Calculated properties

monoclinic NaHoTi$_2$O$_6$ (space group P2$_1$/m, monoclinic) / DFT-HSE06 (remark: 4f levels left out) / theoretical band gap: 3.88 eV
Na2Ba4(O2)5 (space group C2/m) / DFT-HSE06 / theoretical band gap: 4.03 eV